- Ir3ZnB2 (001) (P4_2/mmc, no. 131): RPBE adsorption energy of CH3 calculated with the RPBE functional 0.81 eV, ΔE_C (RPBE) 3.88 eV, relative adsorption energy E_ad(C) − E_ad(CH3) at the RPBE level 3.07 eV
- NiAsP (001) (Pbca, no. 61): RPBE adsorption energy of CH3 calculated with the RPBE functional 0.82 eV, ΔE_C (RPBE) 3.05 eV, relative adsorption energy E_ad(C) − E_ad(CH3) at the RPBE level 2.23 eV
- SmPd2P2 (I4/mmm), (103) surface: RPBE adsorption energy of CH3 calculated with the RPBE functional 0.89 eV, ΔE_C (RPBE) 3.33 eV, relative adsorption energy E_ad(C) − E_ad(CH3) at the RPBE level 2.44 eV
- Eu2Cu3P4 (001) (P-4m2, no. 115): RPBE adsorption energy of CH3 calculated with the RPBE functional 0.74 eV
- ThRu2SiC (100) (Cmcm, no. 63): RPBE adsorption energy of CH3 calculated with the RPBE functional 0.28 eV
- CrMn2SnC (001) (P4/mmm, no. 123): RPBE adsorption energy of CH3 calculated with the RPBE functional 1.16 eV
- Er2NiBi2 (10-14) (R3m, no. 160): RPBE adsorption energy of CH3 calculated with the RPBE functional 0.46 eV
- Pt2BiSb (10-10) (P-6m2, no. 187): RPBE adsorption energy of CH3 calculated with the RPBE functional 0.77 eV
- EuPd2PtP (100) (P4/nmm, no. 129): RPBE adsorption energy of CH3 calculated with the RPBE functional 0.50 eV, ΔE_C (RPBE) 2.94 eV, relative adsorption energy E_ad(C) − E_ad(CH3) at the RPBE level 2.44 eV
- SmNiGa2 (131) (Cmmm, no. 65): RPBE adsorption energy of CH3 calculated with the RPBE functional 0.63 eV, ΔE_C (RPBE) 2.50 eV, relative adsorption energy E_ad(C) − E_ad(CH3) at the RPBE level 1.87 eV